Calculated properties

Crystal  Case  Method  Remark  Result
hydroxylated α-Al2O3(0001), with 15.3 bridging OH per nm²  reaction O-H* + O-Al(OH)2* → (O)2Al(OH)* + H2O (condensation; following O-H* + AlMe3 → O-AlMe2* + CH4 and then O-AlMe2* + H2O → O-AlMe(OH)* + CH4 and then O-AlMe(OH)* + H2O → O-Al(OH)2* + CH4; the grafted Al is bonded to one O and one OH of the surface), 1.37 nm² cell  r²SCAN+rVV10  not checked against measurements; the path ends above the lowest product, and the step's own rise may be far lower  effective barrier with desorption included (largest climb from any state to a later one along the reaction path) 1.03 eV
Si(100)-(2×1), with one OH and one H on each dimer, and every OH on the same side of the row  band of the Si-O stretch of O bonded to Hf and Si (mixed with the Hf-O stretch of O bonded to Hf and Si; one mode per cell) at the reacting site before the step O-H* + O-HfCl3* → (O)2HfCl2* + HCl (earlier: HfCl4 binds at O-H and loses Cl as HCl), 1.2 nm² cell  rev-vdW-DF2  not checked against measurements  infrared band strength per cell for out-of-plane polarisation 170 km/mol